Calculated properties

We ran transition-state theory with Eckart tunneling on PW6B95-D3(BJ)//ωB97X-D3(BJ) on the gas-phase reaction Mo(N(CH3)2)4 + cyclo[NHSiH2NHSiH2] → Mo(NHSiH2NHSiH2N(CH3)2)(N(CH3)2)3 (second reactant: a molecular model of a silazane ring of two Si; surface modeled: silicon nitride) (remark: not checked against measurements; a structure keeps a stray imaginary mode; part of the path wasn't followed, so the barrier may be higher; one step's saddle wasn't found in DFT; overstated, as the saddle lies below the reactants) and found that its log10 of the rate constant in cm³ molecule⁻¹ s⁻¹ (100 °C, high-pressure limit) is -15.7, its log10 of the rate constant in cm³ molecule⁻¹ s⁻¹ (200 °C, high-pressure limit) is -15.7, its log10 of the rate constant in cm³ molecule⁻¹ s⁻¹ (300 °C, high-pressure limit) is -15.6 and its log10 of the rate constant in cm³ molecule⁻¹ s⁻¹ (400 °C, high-pressure limit) is -15.5. We ran transition-state theory with Eckart tunneling on r²SCAN-D4//ωB97X-D3(BJ) on the homogeneous gas-phase protolytic reaction between Sn(CH3)4 and HBr producing Sn(CH3)3Br and CH4 (remark: the same calculation in ωB97M-V missed its lab check on rates) and found that its log10 of the rate constant in cm³ molecule⁻¹ s⁻¹ (100 °C, high-pressure limit) is -20.6, its log10 of the rate constant in cm³ molecule⁻¹ s⁻¹ (200 °C, high-pressure limit) is -19.0, its log10 of the rate constant in cm³ molecule⁻¹ s⁻¹ (300 °C, high-pressure limit) is -17.9 and its log10 of the rate constant in cm³ molecule⁻¹ s⁻¹ (400 °C, high-pressure limit) is -17.1. When the gas-phase oxidative addition WCp2 + SiH2Cl2 → W(SiH2Cl)Cp2Cl is calculated with transition-state theory with Eckart tunneling on r²SCAN-D4//ωB97X-D3(BJ) (remark: the same calculation in ωB97M-V missed its lab check on rates; needs a change of spin, so may be far slower; overstated, as the saddle lies below the reactants; may be far slower at low pressure; strong spin-orbit coupling is left out), the log10 of the rate constant in cm³ molecule⁻¹ s⁻¹ (100 °C, triplet path, high-pressure limit) is -15.2, the log10 of the rate constant in cm³ molecule⁻¹ s⁻¹ (200 °C, triplet path, high-pressure limit) is -15.2, the log10 of the rate constant in cm³ molecule⁻¹ s⁻¹ (300 °C, triplet path, high-pressure limit) is -15.1 and the log10 of the rate constant in cm³ molecule⁻¹ s⁻¹ (400 °C, triplet path, high-pressure limit) is -15.0. We ran transition-state theory with Eckart tunneling on PW6B95-D3(BJ)//ωB97X-D3(BJ) on the homogeneous gas-phase protolytic reaction between InCl3 and CH3SH producing In(CH3S)Cl2 and HCl (remark: the same calculation in ωB97M-V missed its lab check on rates) and found that its log10 of the rate constant in cm³ molecule⁻¹ s⁻¹ (100 °C, high-pressure limit) is -13.7, its log10 of the rate constant in cm³ molecule⁻¹ s⁻¹ (200 °C, high-pressure limit) is -13.8, its log10 of the rate constant in cm³ molecule⁻¹ s⁻¹ (300 °C, high-pressure limit) is -13.8 and its log10 of the rate constant in cm³ molecule⁻¹ s⁻¹ (400 °C, high-pressure limit) is -13.8. When the gas-phase protolysis TiF2I2 + HF → TiF3I + HI is calculated with transition-state theory with Eckart tunneling on CCSD(T)//ωB97X-D3(BJ) (remark: the same calculation in ωB97M-V missed its lab check on rates; its basis overbinds saddles with such heavy atoms, so the barrier is probably too low), the log10 of the rate constant in cm³ molecule⁻¹ s⁻¹ (100 °C, high-pressure limit) is -18.1, the log10 of the rate constant in cm³ molecule⁻¹ s⁻¹ (200 °C, high-pressure limit) is -17.0, the log10 of the rate constant in cm³ molecule⁻¹ s⁻¹ (300 °C, high-pressure limit) is -16.3 and the log10 of the rate constant in cm³ molecule⁻¹ s⁻¹ (400 °C, high-pressure limit) is -15.7. We ran transition-state theory with Eckart tunneling on PBE0-D3(BJ)//ωB97X-D3(BJ) on the gas-phase abstraction Cu(iPr-amd) + O → Cu(CH3CH(CH3)NC(CH3)NC(CH3)CH3) + OH (iPr-amd: N,N'-diisopropylacetamidinate) (remark: not checked against measurements; in ωB97M-V at 300 °C it's limited by collisions, so only an upper bound; overstated, as the saddle lies below the reactants; the pair may be trapped as a complex) and found that its log10 of the rate constant in cm³ molecule⁻¹ s⁻¹ (100 °C, high-pressure limit) is -9.2, its log10 of the rate constant in cm³ molecule⁻¹ s⁻¹ (200 °C, high-pressure limit) is -9.2, its log10 of the rate constant in cm³ molecule⁻¹ s⁻¹ (300 °C, high-pressure limit) is -9.1 and its log10 of the rate constant in cm³ molecule⁻¹ s⁻¹ (400 °C, high-pressure limit) is -9.1. We ran transition-state theory with Eckart tunneling on ωB97M-V//ωB97X-D3(BJ) on the gas-phase silylation IrCl3 + SiH2Cl2 → Ir(SiHCl2)Cl2 + HCl (remark: not checked against measurements; overstated, as the saddle lies below the reactants; strong spin-orbit coupling is left out) and found that its log10 of the rate constant in cm³ molecule⁻¹ s⁻¹ (100 °C, high-pressure limit) is -9.6, its log10 of the rate constant in cm³ molecule⁻¹ s⁻¹ (200 °C, high-pressure limit) is -9.9, its log10 of the rate constant in cm³ molecule⁻¹ s⁻¹ (300 °C, high-pressure limit) is -10.5 and its log10 of the rate constant in cm³ molecule⁻¹ s⁻¹ (400 °C, high-pressure limit) is -11.0. When the gas-phase silylation Ir(EtCp)(CO)2 + SiH4 → Ir(SiH3)(CO)2 + EtCpH (EtCpH: 1-ethylcyclopentadiene) is calculated with transition-state theory with Eckart tunneling on ωB97M-V//ωB97X-D3(BJ) (remark: not checked against measurements), the log10 of the rate constant in cm³ molecule⁻¹ s⁻¹ (100 °C, high-pressure limit) is -31.2, the log10 of the rate constant in cm³ molecule⁻¹ s⁻¹ (200 °C, high-pressure limit) is -27.5, the log10 of the rate constant in cm³ molecule⁻¹ s⁻¹ (300 °C, high-pressure limit) is -25.1 and the log10 of the rate constant in cm³ molecule⁻¹ s⁻¹ (400 °C, high-pressure limit) is -23.3. When the gas-phase ligand exchange via proton transfer NbI5 + (CH3)2NNH2 → Nb(CH3N(CH3)NH)I4 + HI is calculated with transition-state theory with Eckart tunneling on PW6B95-D3(BJ)//ωB97X-D3(BJ) (remark: the same calculation in ωB97M-V missed its lab check on rates; part of the path wasn't followed, so the barrier may be higher; overstated, as the saddle lies below the reactants), the log10 of the rate constant in cm³ molecule⁻¹ s⁻¹ (100 °C, high-pressure limit) is -16.0, the log10 of the rate constant in cm³ molecule⁻¹ s⁻¹ (200 °C, high-pressure limit) is -16.1, the log10 of the rate constant in cm³ molecule⁻¹ s⁻¹ (300 °C, high-pressure limit) is -16.1 and the log10 of the rate constant in cm³ molecule⁻¹ s⁻¹ (400 °C, high-pressure limit) is -16.0. When the gas-phase silylation MoF5 + SiH2Cl2 → Mo(SiHCl2)F4 + HF is calculated with transition-state theory with Eckart tunneling on CCSD(T)//ωB97X-D3(BJ) (remark: not checked against measurements; its basis overbinds saddles with such heavy atoms, so the barrier is probably too low), the log10 of the rate constant in cm³ molecule⁻¹ s⁻¹ (100 °C, high-pressure limit) is -35.7, the log10 of the rate constant in cm³ molecule⁻¹ s⁻¹ (200 °C, high-pressure limit) is -31.3, the log10 of the rate constant in cm³ molecule⁻¹ s⁻¹ (300 °C, high-pressure limit) is -28.4 and the log10 of the rate constant in cm³ molecule⁻¹ s⁻¹ (400 °C, high-pressure limit) is -26.3. When the reaction SiH2(CH3)(N(CH3)2) + H2 → SiH3N(CH3)2 + CH4 in the gas phase is calculated with transition-state theory with Eckart tunneling on PW6B95-D3(BJ)//ωB97X-D3(BJ) (remark: the same calculation in ωB97M-V missed its lab check on rates), the log10 of the rate constant in cm³ molecule⁻¹ s⁻¹ (100 °C, high-pressure limit) is -48.8, the log10 of the rate constant in cm³ molecule⁻¹ s⁻¹ (200 °C, high-pressure limit) is -41.3, the log10 of the rate constant in cm³ molecule⁻¹ s⁻¹ (300 °C, high-pressure limit) is -36.3 and the log10 of the rate constant in cm³ molecule⁻¹ s⁻¹ (400 °C, high-pressure limit) is -32.8. When the gas-phase protolysis TaH3(CH3O)2 + H2 → TaH4(CH3O) + CH3OH is calculated with transition-state theory with Eckart tunneling on r²SCAN-D4//ωB97X-D3(BJ) (remark: the same calculation in ωB97M-V missed its lab check on rates), the log10 of the rate constant in cm³ molecule⁻¹ s⁻¹ (100 °C, high-pressure limit) is -36.1, the log10 of the rate constant in cm³ molecule⁻¹ s⁻¹ (200 °C, high-pressure limit) is -29.8, the log10 of the rate constant in cm³ molecule⁻¹ s⁻¹ (300 °C, high-pressure limit) is -25.8 and the log10 of the rate constant in cm³ molecule⁻¹ s⁻¹ (400 °C, high-pressure limit) is -23.2. We ran transition-state theory with Eckart tunneling on ωB97M-V//ωB97X-D3(BJ) on the homogeneous gas-phase protolytic reaction between TiBr4 and CH3CH2OH producing Ti(CH3CH2O)Br3 and HBr (remark: this method missed its lab check on rates) and found that its log10 of the rate constant in cm³ molecule⁻¹ s⁻¹ (100 °C, high-pressure limit) is -16.6, its log10 of the rate constant in cm³ molecule⁻¹ s⁻¹ (200 °C, high-pressure limit) is -16.1, its log10 of the rate constant in cm³ molecule⁻¹ s⁻¹ (300 °C, high-pressure limit) is -15.7 and its log10 of the rate constant in cm³ molecule⁻¹ s⁻¹ (400 °C, high-pressure limit) is -15.5. We ran transition-state theory with Eckart tunneling on r²SCAN-D4//ωB97X-D3(BJ) on the gas-phase abstraction Ru(η4-C4H6)(η6-C6H5Et) + NH2 → Ru(cyclo[C(CH2CH2)CHCHCHCHCH])(CH2CHCHCH2) + NH3 (PhEt: ethylbenzene) (remark: not checked against measurements) and found that its log10 of the rate constant in cm³ molecule⁻¹ s⁻¹ (100 °C, high-pressure limit) is -15.4, its log10 of the rate constant in cm³ molecule⁻¹ s⁻¹ (200 °C, high-pressure limit) is -15.2, its log10 of the rate constant in cm³ molecule⁻¹ s⁻¹ (300 °C, high-pressure limit) is -14.9 and its log10 of the rate constant in cm³ molecule⁻¹ s⁻¹ (400 °C, high-pressure limit) is -14.7. We ran transition-state theory with Eckart tunneling on PBE0-D3(BJ)//ωB97X-D3(BJ) on the homogeneous gas-phase protolytic reaction between MoO2I2 and H2O2 producing MoO2(OOH)I and HI (remark: the same calculation in ωB97M-V missed its lab check on rates) and found that its log10 of the rate constant in cm³ molecule⁻¹ s⁻¹ (100 °C, high-pressure limit) is -20.8, its log10 of the rate constant in cm³ molecule⁻¹ s⁻¹ (200 °C, high-pressure limit) is -19.6, its log10 of the rate constant in cm³ molecule⁻¹ s⁻¹ (300 °C, high-pressure limit) is -18.7 and its log10 of the rate constant in cm³ molecule⁻¹ s⁻¹ (400 °C, high-pressure limit) is -18.1. When the homogeneous gas-phase protolytic reaction between SnH3(CH3) and H2 producing SnH4 and CH4 is calculated with transition-state theory with Eckart tunneling on PBE0-D3(BJ)//ωB97X-D3(BJ) (remark: the same calculation in ωB97M-V missed its lab check on rates), the log10 of the rate constant in cm³ molecule⁻¹ s⁻¹ (100 °C, high-pressure limit) is -47.1, the log10 of the rate constant in cm³ molecule⁻¹ s⁻¹ (200 °C, high-pressure limit) is -40.8, the log10 of the rate constant in cm³ molecule⁻¹ s⁻¹ (300 °C, high-pressure limit) is -36.0 and the log10 of the rate constant in cm³ molecule⁻¹ s⁻¹ (400 °C, high-pressure limit) is -32.4.